DFT results

Calculations on an interstitial H atom in gallium arsenide (charge 0, spin 1/2, about C3v symmetry, nucleus: As with 1 H at 1.71 Å and 3 Ga at 2.42 Å, with the most spin) with DD-PBE0 on HSE06 geometries (remark: this charge is never the stable one; the isotropic part lacks core polarization) yield a ⁷⁵As isotropic hyperfine coupling constant a_iso of 173 MHz and an axial component T of the As-75 hyperfine tensor (A∥ = a_iso + 2T) of 117 MHz.